First-principles data

According to DFT (r2SCAN), SrCu2In3 (Cmcm) has a field gradient Vzz (Sr) of 2.33 ×10²¹ V/m², a field gradient's asymmetry (Sr) of 0.42, a quadrupole coupling size (Sr) of 17.2 MHz, a highest NQR line (Sr) of 2.82 MHz, a field gradient Vzz (Cu) of -1.45 ×10²¹ V/m² and a field gradient's asymmetry (Cu) of 0.41.
According to DFT (r2SCAN), CMn₆W₆ (Fd3̄m) has a field gradient Vzz (W) of 11.2 ×10²¹ V/m², a field gradient's asymmetry (W) of 0.05, a field gradient Vzz (C) of 0.33 ×10²¹ V/m² and a field gradient's asymmetry (C) of 0.00.
According to r2SCAN+rVV10, CoPd₂Te₆ (C2/m) has a field gradient Vzz (Co) of 2.02 ×10²¹ V/m², a field gradient's asymmetry (Co) of 0.52, a quadrupole coupling size (Co) of 20.5 MHz, a highest NQR line (Co) of 4.27 MHz, a field gradient Vzz (Pd) of 2.29 ×10²¹ V/m² and a field gradient's asymmetry (Pd) of 0.25.
At the r2SCAN+rVV10 level, CsK2TeF (P4/mmm) shows a field gradient Vzz (Cs) of -5.00 ×10²¹ V/m², a field gradient's asymmetry (Cs) of 0.00, a quadrupole coupling size (Cs) of 0.415 MHz, a highest NQR line (Cs) of 0.089 MHz, a field gradient Vzz (K) of -1.71 ×10²¹ V/m² and a field gradient's asymmetry (K) of 0.00.
According to DFT (r2SCAN), AuGaCr4S8 (F-43m) has a field gradient Vzz (Ga) of 0.26 ×10²¹ V/m², a field gradient's asymmetry (Ga) of 0.00, a quadrupole coupling size (Ga) of 1.07 MHz, a highest NQR line (Ga) of 0.535 MHz, a field gradient Vzz (Cr) of -0.58 ×10²¹ V/m² and a field gradient's asymmetry (Cr) of 0.30.
At the DFT (r2SCAN) level, AsCaFRh (P4/nmm) shows a field gradient Vzz (As) of -6.24 ×10²¹ V/m², a field gradient's asymmetry (As) of 0.00, a quadrupole coupling size (As) of 46.9 MHz, a highest NQR line (As) of 23.5 MHz, a field gradient Vzz (F) of 0.22 ×10²¹ V/m² and a field gradient's asymmetry (F) of 0.00.
At the DFT (r2SCAN) level, Ga₂MnRh (P4/mmm) shows a field gradient Vzz (Mn) of 1.86 ×10²¹ V/m², a field gradient's asymmetry (Mn) of 0.84, a quadrupole coupling size (Mn) of 14.8 MHz, a highest NQR line (Mn) of 4.03 MHz, a field gradient Vzz (Rh) of 6.03 ×10²¹ V/m² and a field gradient's asymmetry (Rh) of 0.07.
At the DFT (r2SCAN) level, Ag₄AlAu (Cmmm) shows a field gradient Vzz (Al) of -0.16 ×10²¹ V/m², a field gradient's asymmetry (Al) of 0.37, a quadrupole coupling size (Al) of 0.565 MHz and a highest NQR line (Al) of 0.165 MHz.
At the r2SCAN+rVV10 level, Cr₂PuSe₆Tl₃ (C2/m) shows a field gradient Vzz (Cr) of 0.70 ×10²¹ V/m², a field gradient's asymmetry (Cr) of 0.92, a quadrupole coupling size (Cr) of 2.55 MHz and a highest NQR line (Cr) of 1.44 MHz.
At the r2SCAN+U level, CuNaO₅Os (C2/c) shows a field gradient Vzz (Na) of 1.49 ×10²¹ V/m², a field gradient's asymmetry (Na) of 0.78, a quadrupole coupling size (Na) of 3.75 MHz, a highest NQR line (Na) of 2.06 MHz, a field gradient Vzz (Cu) of -4.44 ×10²¹ V/m² and a field gradient's asymmetry (Cu) of 0.53.
At the r2SCAN+rVV10 level, monoclinic europium diiodide shows a field gradient Vzz (Eu) of -3.60 ×10²¹ V/m², a field gradient's asymmetry (Eu) of 0.35, a quadrupole coupling size (Eu) of 78.5 MHz and a highest NQR line (Eu) of 23.0 MHz.
At the DFT (r2SCAN) level, AsGaTi₄ (P4/mcc) shows a field gradient Vzz (Ti) of 1.31 ×10²¹ V/m², a field gradient's asymmetry (Ti) of 0.03, a quadrupole coupling size (Ti) of 7.84 MHz, a highest NQR line (Ti) of 1.68 MHz, a field gradient Vzz (Ga) of 5.63 ×10²¹ V/m² and a field gradient's asymmetry (Ga) of 0.00.
At the DFT (r2SCAN) level, As₂Au₂KLi₂ (R3̄m) shows a field gradient Vzz (K) of -0.64 ×10²¹ V/m², a field gradient's asymmetry (K) of 0.00, a quadrupole coupling size (K) of 0.933 MHz, a highest NQR line (K) of 0.466 MHz, a field gradient Vzz (Li) of -0.01 ×10²¹ V/m² and a field gradient Vzz (As) of -20.5 ×10²¹ V/m².
According to DFT (r2SCAN), CaIn₃Y₂ (P4/mmm) has a field gradient Vzz (Ca) of -0.22 ×10²¹ V/m², a field gradient's asymmetry (Ca) of 0.00, a quadrupole coupling size (Ca) of 0.212 MHz, a highest NQR line (Ca) of 0.045 MHz, a field gradient Vzz (Y) of 1.37 ×10²¹ V/m² and a field gradient's asymmetry (Y) of 0.00.
According to r2SCAN+rVV10, Ca3AuSn3Bi2 (P-62m) has a field gradient Vzz (Bi) of -65.0 ×10²¹ V/m², a field gradient's asymmetry (Bi) of 0.00, a quadrupole coupling size (Bi) of 663 MHz and a highest NQR line (Bi) of 111 MHz.
According to DFT (r2SCAN), Ag₇S₂Te₂ (C2/m) has a field gradient Vzz (Te) of 20.6 ×10²¹ V/m², a field gradient's asymmetry (Te) of 0.58, a field gradient Vzz (S) of 4.25 ×10²¹ V/m², a field gradient's asymmetry (S) of 0.05, a quadrupole coupling size (S) of 7.14 MHz and a highest NQR line (S) of 3.57 MHz.